Calculations on the combined attack of HF and H<sub>3</sub>O⁺ on an In(OH)F(H<sub>2</sub>O)-NHIn(OH)<sub>2</sub>(H<sub>2</sub>O) cluster representing InN with In–N bond rupture in aqueous medium (microsolvated by 3 additional H2O, c(preassociated etchant) = 1 mol/L, entering ligand first adds to the metal center) with B3LYP-D4/C-PCM (remark: this method missed its lab check; the metal has fewer neighbors than in many solids, so may react far more easily than its film; the metal may hold too few waters; ωB97M-V's barriers on metals are below measured ones; forms with a further bridge, which can be much lower, were left out) yield a G(top) − G(bottom) at 25 °C for the two points that set the ωB97M-V barrier of 78.1 kJ/mol.
Calculations on the aqueous cleavage of the Si-N bond of Si(OPO(OH)2)(OH)2-NHSiH3 (a cluster model of nitride in phosphoric acid) by HF2⁻ (microsolvated by 3 extra waters, 1 mol/L etchant, associative route) with B3LYP-D4/C-PCM (remark: this method missed its lab check; ωB97M-V's Si-N barriers are far below those from measured etch rates) yield a G(top) − G(bottom) at 25 °C for the two points that set the ωB97M-V barrier of 24.5 kJ/mol.